DFT results

crystal	system	method	remark	result
densified amorphous SiO2 network	reaction Si-O + HCl → Si-Cl + H-O of one molecule with one Si-O bond, at a typical Si–O–Si linkage of 139°, breaking bond 1.62 Å, target Si bonded to 4 O, leaving O to 2 Si	r2SCAN+rVV10	the glass is a bond-switching model; the attacked bond doesn't fully break	ΔE_ZPE at the TS (vs. free gas + empty glass) 0.01 eV; ZPE correction to ΔE_rxn (relative to the separated gas molecule and glass) 0.14 eV
borophosphosilicate glass with three B and two P to 14 Si (modelled as Si28B6P4O75)	reaction Si-O + H2S → Si-SH + H-O of one molecule with one Si-O bond, at one 1.62 Å bond picked as typical, with the attacked Si bonded to 4 O, and the leaving O to 2 Si at an angle of 143° to the bond	r2SCAN+rVV10	the glass is a bond-switching model; rough, as the saddle's unstable mode wasn't resolved	ΔE_ZPE at the TS (vs. free gas + empty glass) 0.11 eV